Calculated properties

compound; space group; theory; result
ClO3SmTi; C2/m; r²SCAN; "conduction-band density-of-states effective mass 8.9 m_e; CB effective density of states at 300 K 6.7e+20 per cm³; energy of the next conduction band above the lowest one 0.20 eV; hole effective mass 4.1 m_e; density-of-states mass m_d* for holes 13 m_e; effective density of states in the valence band at 300 K 1.2e+21 per cm³"
BeCsScSe3; Cmcm; r²SCAN+rVV10; "conduction-band density-of-states effective mass 2.1 m_e; CB effective density of states at 300 K 7.8e+19 per cm³; energy of the next conduction band above the lowest one 0.11 eV; hole effective mass 0.55 m_e; density-of-states mass m_d* for holes 1.1 m_e; effective density of states in the valence band at 300 K 2.9e+19 per cm³"
BaHKO4Si; P21; r²SCAN; "conduction-band density-of-states effective mass 0.49 m_e; CB effective density of states at 300 K 8.5e+18 per cm³; energy of the next conduction band above the lowest one 1.18 eV; hole effective mass 4.9 m_e; density-of-states mass m_d* for holes 4.6 m_e; effective density of states in the valence band at 300 K 2.4e+20 per cm³"
Cl8Fe2Mg; C2/m; r²SCAN+U+rVV10; "conduction-band density-of-states effective mass 17 m_e; CB effective density of states at 300 K 1.8e+21 per cm³; splitting between the lowest CB and the next like-spin CB 0.00 eV; hole effective mass 5.7 m_e; density-of-states mass m_d* for holes 12 m_e; effective density of states in the valence band at 300 K 1e+21 per cm³"
C10H18OS4; P21; r²SCAN+rVV10; "conduction-band density-of-states effective mass 8.4 m_e; CB effective density of states at 300 K 6.1e+20 per cm³; energy of the next conduction band above the lowest one 0.00 eV; hole effective mass 10 m_e; density-of-states mass m_d* for holes 7.4 m_e; effective density of states in the valence band at 300 K 5.1e+20 per cm³"
C17H16O3S; P-1; r²SCAN+rVV10; "conduction-band density-of-states effective mass 8.6 m_e; CB effective density of states at 300 K 6.3e+20 per cm³; energy of the next conduction band above the lowest one 0.00 eV; hole effective mass 4.5 m_e; density-of-states mass m_d* for holes 6.1 m_e; effective density of states in the valence band at 300 K 3.8e+20 per cm³"
C20H25NO5; P1; r²SCAN+rVV10; "conduction-band density-of-states effective mass 8.1 m_e; CB effective density of states at 300 K 5.7e+20 per cm³; energy of the next conduction band above the lowest one 0.20 eV; hole effective mass 13 m_e; density-of-states mass m_d* for holes 9.9 m_e; effective density of states in the valence band at 300 K 7.8e+20 per cm³"
CdCu2S3SiTe; Cm; r²SCAN; "conduction-band density-of-states effective mass 0.21 m_e; CB effective density of states at 300 K 2.4e+18 per cm³; energy of the next conduction band above the lowest one 0.94 eV; hole effective mass 0.92 m_e; density-of-states mass m_d* for holes 2.3 m_e; effective density of states in the valence band at 300 K 8.7e+19 per cm³"
Cu2F8Mn; I-42m; r²SCAN+U; "conduction-band density-of-states effective mass 10 m_e; CB effective density of states at 300 K 8.2e+20 per cm³; splitting between the lowest CB and the next like-spin CB 0.04 eV; hole effective mass 1.8 m_e; density-of-states mass m_d* for holes 2.2 m_e; effective density of states in the valence band at 300 K 8.1e+19 per cm³"
C8H5BrN2S; P-1; r²SCAN+rVV10; "conduction-band density-of-states effective mass 5.4 m_e; CB effective density of states at 300 K 3.1e+20 per cm³; energy of the next conduction band above the lowest one 0.01 eV; hole effective mass 3.1 m_e; density-of-states mass m_d* for holes 4.3 m_e; effective density of states in the valence band at 300 K 2.3e+20 per cm³"
Fr2NaAl3F12; R-3m; r²SCAN; "conduction-band density-of-states effective mass 0.45 m_e; CB effective density of states at 300 K 7.6e+18 per cm³; energy of the next conduction band above the lowest one 2.30 eV; hole effective mass 19 m_e; density-of-states mass m_d* for holes 28 m_e; effective density of states in the valence band at 300 K 3.6e+21 per cm³"
F6GeSr; Fm-3m; r²SCAN; "conduction-band density-of-states effective mass 0.64 m_e; CB effective density of states at 300 K 1.3e+19 per cm³; energy of the next conduction band above the lowest one 3.01 eV; hole effective mass 8.8 m_e; density-of-states mass m_d* for holes 28 m_e; effective density of states in the valence band at 300 K 3.7e+21 per cm³"
B2BaBe2O6; C2/c; r²SCAN; "conduction-band density-of-states effective mass 0.72 m_e; CB effective density of states at 300 K 1.5e+19 per cm³; energy of the next conduction band above the lowest one 0.45 eV; hole effective mass 7.1 m_e; density-of-states mass m_d* for holes 12 m_e; effective density of states in the valence band at 300 K 1e+21 per cm³"
KTcCl3; C2/c; r²SCAN+rVV10; "conduction-band density-of-states effective mass 18 m_e; CB effective density of states at 300 K 1.9e+21 per cm³; energy of the next conduction band above the lowest one 0.00 eV; hole effective mass 9.6 m_e; density-of-states mass m_d* for holes 11 m_e; effective density of states in the valence band at 300 K 9.4e+20 per cm³"
Cs3RbK2As2; P3m1; r²SCAN+rVV10; "conduction-band density-of-states effective mass 0.19 m_e; CB effective density of states at 300 K 2.2e+18 per cm³; energy of the next conduction band above the lowest one 1.64 eV; hole effective mass 2.3 m_e; density-of-states mass m_d* for holes 4.3 m_e; effective density of states in the valence band at 300 K 2.3e+20 per cm³"
C10H10F2O4S2; P-1; r²SCAN+rVV10; "conduction-band density-of-states effective mass 3.9 m_e; CB effective density of states at 300 K 2e+20 per cm³; energy of the next conduction band above the lowest one 0.06 eV; hole effective mass 15 m_e; density-of-states mass m_d* for holes 11 m_e; effective density of states in the valence band at 300 K 8.8e+20 per cm³"